Calculated properties

Compound & Space group & Case & Theory & Remark & Result \\
\hline
BaVNiP2 & I-4m2 & under biaxial strain of +2% in the (001) plane, other dimensions fixed & PBEsol & - & mean distance to the nearest neighbour 2.526 Å; shortest distance from Ba to its first shell of neighbours 3.381 Å; longest distance from Ba to its first shell of neighbours 3.939 Å \\
Mn2GeCl6 & C2/m & spins up-down-up-down & rVV10 & - & mean distance to the nearest neighbour 2.566 Å \\
Hg3GeS2Se2 & Cmmm & on the lattice of Pb3GeS2Se2 & r²SCAN & - & mean distance to the nearest neighbour 2.882 Å; mean distance from the Hg site to its 6 nearest neighbours 3.015 Å \\
VFe8 & I4/mmm & +1.5% biaxial strain in the (001) plane, other dimensions held & PBEsol & doubtful & mean distance to the nearest neighbour 2.449 Å; shortest distance from V to its first shell of neighbours 2.455 Å; longest distance from V to its first shell of neighbours 2.455 Å \\
Mg3WAu12 & P4/mmm & on the lattice of Mg3WPt12 & r²SCAN & - & mean distance to the nearest neighbour 2.777 Å; mean distance from the Au site to its 12 nearest neighbours 2.781 Å \\
Zr4N3 & Cmmm & with the lattice vectors of Ti4N3 & r²SCAN & - & mean distance to the nearest neighbour 2.110 Å; mean distance from the Zr site to its first shell of neighbours 2.114 Å \\
Ti2NbTe4 & C2/m & under biaxial strain of +2.25% in the (001) plane, other dimensions fixed & PBEsol & - & mean distance to the nearest neighbour 2.758 Å; shortest distance from Nb to its first shell of neighbours 2.769 Å; longest distance from Nb to its first shell of neighbours 3.203 Å \\
Ru2CuAl6 & C2/c & -1.5% strain along [010], no Poisson relaxation & r²SCAN & - & mean distance to the nearest neighbour 2.496 Å; shortest distance from Ru to its first shell of neighbours 2.491 Å; longest distance from Ru to its first shell of neighbours 2.516 Å \\
Bi2InS4I & C2/m & under biaxial strain of +3% in the (001) plane, other dimensions fixed & r²SCAN & - & mean distance to the nearest neighbour 2.731 Å; shortest distance from I to its first shell of neighbours 3.525 Å; longest distance from I to its first shell of neighbours 4.387 Å \\
Mg2SeS & P-4m2 & -3% uniaxial strain along [100], other dimensions held & HSE06 & - & mean distance to the nearest neighbour 2.463 Å; shortest distance from Se to its first shell of neighbours 2.526 Å; longest distance from Se to its first shell of neighbours 2.534 Å \\
AgCuCdSiTe4 & I-4 & +1.6% biaxial strain in the (001) plane, other dimensions held & HSE06 & - & mean distance to the nearest neighbour 2.640 Å; shortest distance from Ag to its first shell of neighbours 2.808 Å; longest distance from Ag to its first shell of neighbours 2.808 Å \\
MnP-type zirconium monotelluride & - & [010], [001] shear strain component = +4.5% & r²SCAN & - & mean distance to the nearest neighbour 2.886 Å; shortest distance from Zr to its first shell of neighbours 2.886 Å; longest distance from Zr to its first shell of neighbours 3.327 Å \\
UAuSb2 & P4/nmm & under biaxial strain of +3% in the (001) plane, other dimensions fixed & PBEsol & - & mean distance to the nearest neighbour 3.052 Å; shortest distance from U to its first shell of neighbours 3.208 Å; longest distance from U to its first shell of neighbours 3.304 Å \\
Rh2O3(II)-type ferric oxide & - & under biaxial strain of -2.25% in the (100) plane, other dimensions fixed & r²SCAN & - & mean distance to the nearest neighbour 1.949 Å; shortest distance from Fe to its first shell of neighbours 1.949 Å; longest distance from Fe to its first shell of neighbours 2.173 Å \\
Mo2Re2SSe7 & Cm & +1.6% uniaxial strain along [001], other dimensions held & r2SCAN+D3(BJ) & - & mean distance to the nearest neighbour 2.481 Å; shortest distance from S to its first shell of neighbours 2.350 Å; longest distance from S to its first shell of neighbours 2.389 Å \\
ordered MoIn0.5Ga0.5O4 & Imm2 & [001], [010] shear strain component = +1.5% & r²SCAN & - & mean distance to the nearest neighbour 1.960 Å; shortest distance from Mo to its first shell of neighbours 1.873 Å; longest distance from Mo to its first shell of neighbours 2.049 Å \\
ordered W1.5Mo0.5CuGa5 & P4/mmm & with the lattice vectors of W3MoCu2Al10 & PBEsol & - & mean distance to the nearest neighbour 2.651 Å; mean distance from the Ga site to its 12 nearest neighbours 2.747 Å \\
LuSe & P63/mmc & on the lattice of LuTe & r²SCAN & - & mean distance to the nearest neighbour 2.974 Å; mean distance from the Se site to its 6 nearest neighbours 3.019 Å \\
β-ZrSi & Cmcm & +2.25% uniaxial strain along [100], other dimensions held & r²SCAN & - & mean distance to the nearest neighbour 2.599 Å; shortest distance from Si to its first shell of neighbours 2.446 Å; longest distance from Si to its first shell of neighbours 2.942 Å \\
Na2LiFeH6 & P-3m1 & up-up-down magnetic order & PBEsol & - & mean distance to the nearest neighbour 1.783 Å \\
YZnAl & P63/mmc & -3.6% biaxial strain in the (0001) plane, other dimensions held & r²SCAN & - & mean distance to the nearest neighbour 2.665 Å; shortest distance from Al to its first shell of neighbours 2.463 Å; longest distance from Al to its first shell of neighbours 2.463 Å \\
La2Pt2Pd4B & I4/mmm & under biaxial strain of +2% in the (001) plane, other dimensions fixed & r²SCAN & - & mean distance to the nearest neighbour 2.398 Å; shortest distance from La to its first shell of neighbours 3.066 Å; longest distance from La to its first shell of neighbours 3.095 Å \\
ordered HgS0.4Te0.6 & I-4m2 & [001], [110] shear strain component = +2.25% & r²SCAN & - & mean distance to the nearest neighbour 2.677 Å; shortest distance from Te to its first shell of neighbours 2.797 Å; longest distance from Te to its first shell of neighbours 2.843 Å \\
InGaZnO4 (IGZO) & R3m & under biaxial strain of +3% in the (11-20) plane, other dimensions fixed & r²SCAN & - & mean distance to the nearest neighbour 2.028 Å; shortest distance from In to its first shell of neighbours 2.221 Å; longest distance from In to its first shell of neighbours 2.253 Å \\